r²SCAN+rVV10 run on orthorhombic Li2InBS3 (Pnma, no. 62), (001)-oriented surface finished: E_surf = 0.31 J/m2
r²SCAN+U run on monoclinic ZnV3O8 (C2/c, no. 15) finished: bulk modulus B = 118 GPa
r²SCAN run on CaNb2O4 (Pnma) finished: calculated energy band gap = 0.00 eV
r²SCAN+rVV10 run on gamma-manganese(II) selenide finished: maximum local magnetic moment = 4.24 μ_B, magnetization = 0.00 T, energy gain of the FM state over the most stable alternative spin configuration = -133 meV per magnetic atom
HSE run on SbSi3N3 (P63mc) finished: calculated energy band gap = 2.39 eV
r²SCAN run on Ta5Si4 (Pnma), no spin finished: E_f = -0.52 eV/atom
r²SCAN+rVV10 run on rock salt lanthanum monosulfide (Fm-3m, no. 225) finished: calculated density = 5.63 g/cm³, energy relative to competing phases = -146 meV atom⁻¹, cohesive energy Ec = 6.12 eV/atom, density of states at the Fermi level = 0.57 per eV per atom; vs experiment: density 5.75 g/cm³ (cubic), cohesive energy 281 kcal/mol (298 K)
r²SCAN run on Ba3MgAu5 (Pnma) finished: E_f = -0.75 eV/atom
G₀W₀@r²SCAN, before the exciton run on H8Si9C4O15F6 (P1) finished: calculated QP gap Eg (G₀W₀, no e–h interaction) = 7.82 eV
r²SCAN run on tetragonal Ta3O2 (P4/mmm, no. 123), (111)-oriented surface (remark: perhaps lowered by a distortion) finished: E_surf = 1.81 J/m2
r²SCAN+U+rVV10 run on monoclinic TlCu(SO4)(OH) (P21/m, no. 11) finished: calculated density = 5.62 g/cm³, energy relative to competing phases = -8 meV atom⁻¹
r²SCAN+rVV10 run on monoclinic Ca4SnAs4 (P21, no. 4) finished: E_f = -1.11 eV/atom
r²SCAN run on Co3Ge (P63/mmc) (remark: the magnetic order is undecided) finished: net magnetization = 1.09 μB per atom
GGA-PBEsol run on Mo4CrAs4 (I4/m) finished: bulk modulus B = 159 GPa
r²SCAN run on rhombohedral Ba2Ag2Te3 (R-3m, no. 166) finished: volume per atom = 34.9 Å³ per atom
r²SCAN, against HSE06's band edges run on hexagonal La3TaSeS6 (P63, no. 173), Ca substitutional on La finished: EC − ED = 1.84 eV, EA − EV = 0.54 eV, deepest defect level measured from the nearest band edge = 0.54 eV, acceptor-related emission peak energy = 1.49 eV, classical capture barrier = 1.17 eV
r²SCAN+rVV10 run on rhombohedral (CO2)(TeF6) (R-3, no. 148), (11-23)-oriented surface finished: E_surf = 0.11 J/m2
HSE run on MgAlVO4 (Imma) finished: calculated energy band gap = 2.80 eV
r²SCAN+rVV10 run on orthorhombic Cs2HgCd2Te4 (Ibam, no. 72), (123)-oriented surface finished: E_surf = 0.29 J/m2
r²SCAN run on monoclinic Sc6C4O (C2/m, no. 12), (20-1)-oriented surface finished: E_surf = 1.49 J/m2
r²SCAN run on rhombohedral Ni3In2Se (R-3m, no. 166) finished: volume per atom = 18.7 Å³ per atom
r²SCAN run on orthorhombic Mn5Ga (Cmmm, no. 65) finished: net magnetization = 0.00 μB per atom
RPBE against the same structure relaxed again run on Fe2P-type Pt2Ge (P-62m), compare: structure finished: relative energy ΔE_RPBE with respect to the trial's reported lower-energy structure = 56 meV atom⁻¹
r²SCAN run on triclinic RaSn2O5 (P-1, no. 2), (001)-oriented surface finished: semilocal ionization energy = 3.86 eV, EA (semi-local DFT) = 0.87 eV